Computed values

Within r2SCAN meta-GGA, a Zn atom (bonded to 5 O at 1.92 to 2.24 Å) in melt-quenched amorphous InGaZnO4 (quench rate 270 K/ps) (defect-free quenched configuration #3) (remark: such values missed their lab check; a learned potential made the glass) is found to have a ⁶⁷Zn quadrupolar coupling constant C_Q of -25.9 MHz and a η (EFG) of 0.37.